{"compound": "gas-phase reaction [BMe2(OMe)]2 → 2 BMe2(OMe)", "method": "CCSD(T)//PBE0-D3(BJ)", "remark": "not checked against measurements", "heat of dissociation at 298 K [kJ mol⁻¹]": 29.4}
{"compound": "gas-phase reaction [ZnHBr]2 → 2 ZnHBr", "method": "ωB97M(2)//PBE0-D3(BJ)", "remark": "not checked against measurements", "heat of dissociation at 298 K [kJ mol⁻¹]": 68.7}
{"compound": "gas-phase reaction [La(NH2)3]2 → 2 La(NH2)3", "method": "PBE0-D3(BJ)", "remark": "not checked against measurements", "heat of dissociation at 298 K [kJ mol⁻¹]": 215.0, "reaction entropy ΔS_r (298 K, 1 bar) [J/(mol K)]": 191}
{"compound": "gas-phase reaction [AlCl2(NH2)]2 → 2 AlCl2(NH2)", "method": "ωB97M(2)//PBE0-D3(BJ)", "remark": "not checked against measurements", "heat of dissociation at 298 K [kJ mol⁻¹]": 276.6}
{"compound": "the gas-phase reaction [BCl2(OH)]2 → 2 BCl2(OH)", "method": "r2SCAN-D4//PBE0-D3(BJ)", "remark": "not checked against measurements; the dimer is a loose pair", "heat of dissociation at 298 K [kJ mol⁻¹]": 22.7}
{"compound": "gas-phase reaction [InH2(vinyl)]2 → 2 InH2(vinyl)", "method": "ωB97M-V//PBE0-D3(BJ)", "remark": "not checked against measurements", "heat of dissociation at 298 K [kJ mol⁻¹]": 81.7, "ΔG_rxn at 298 K and 1 bar [kJ mol⁻¹]": 29, "ΔG_rxn at 500 K and 1 bar [kJ mol⁻¹]": -11, "ΔG_rxn at 700 K and 1 bar [kJ mol⁻¹]": -51}
{"compound": "gas-phase reaction [Y(NHMe)3]2 → 2 Y(NHMe)3", "method": "ωB97M-V//PBE0-D3(BJ)", "remark": "not checked against measurements", "heat of dissociation at 298 K [kJ mol⁻¹]": 249.3, "ΔG_rxn at 298 K and 1 bar [kJ mol⁻¹]": 195, "ΔG_rxn at 500 K and 1 bar [kJ mol⁻¹]": 154, "ΔG_rxn at 700 K and 1 bar [kJ mol⁻¹]": 114}
{"compound": "gas-phase reaction [B(NHMe)3]2 → 2 B(NHMe)3", "method": "CCSD(T)//PBE0-D3(BJ)", "remark": "not checked against measurements; the dimer is a loose pair", "heat of dissociation at 298 K [kJ mol⁻¹]": 17.3}
{"compound": "the gas-phase reaction [GaCl2(NH2)]2 → 2 GaCl2(NH2)", "method": "ωB97M(2)//PBE0-D3(BJ)", "remark": "not checked against measurements", "heat of dissociation at 298 K [kJ mol⁻¹]": 230.7}
{"compound": "gas-phase reaction [RhCl(cod)]2 → 2 RhCl(cod)", "system": "cod: 1,5-cyclooctadiene", "method": "ωB97M(2)//PBE0-D3(BJ)", "remark": "not checked against measurements", "heat of dissociation at 298 K [kJ mol⁻¹]": 258.4}
{"compound": "gas-phase reaction [SbF3]2 → 2 SbF3", "method": "CCSD(T)//PBE0-D3(BJ)", "remark": "not checked against measurements; the dimer is a loose pair", "heat of dissociation at 298 K [kJ mol⁻¹]": 43.3}
{"compound": "the gas-phase reaction [SnF4]2 → 2 SnF4", "method": "CCSD(T)//PBE0-D3(BJ)", "heat of dissociation at 298 K [kJ mol⁻¹]": 70.9}
{"compound": "gas-phase reaction [LuI3]2 → 2 LuI3", "method": "ωB97M-V//PBE0-D3(BJ)", "remark": "not checked against measurements", "heat of dissociation at 298 K [kJ mol⁻¹]": 201.5, "ΔG_rxn at 298 K and 1 bar [kJ mol⁻¹]": 147, "ΔG_rxn at 500 K and 1 bar [kJ mol⁻¹]": 106, "ΔG_rxn at 700 K and 1 bar [kJ mol⁻¹]": 65}
{"compound": "gas-phase reaction [AlMe2(OMe)]2 → 2 AlMe2(OMe)", "method": "ωB97M(2)//PBE0-D3(BJ)", "remark": "not checked against measurements", "heat of dissociation at 298 K [kJ mol⁻¹]": 240.4}
{"compound": "gas-phase reaction [NiI2]2 → 2 NiI2", "method": "PBE0-D3(BJ)", "remark": "not checked against measurements; a ground state's spin is unsure", "heat of dissociation at 298 K [kJ mol⁻¹]": 137.2, "reaction entropy ΔS_r (298 K, 1 bar) [J/(mol K)]": 166}
{"compound": "gas-phase reaction [GaH2(SMe)]2 → 2 GaH2(SMe)", "method": "ωB97M(2)//PBE0-D3(BJ)", "remark": "not checked against measurements", "heat of dissociation at 298 K [kJ mol⁻¹]": 146.5}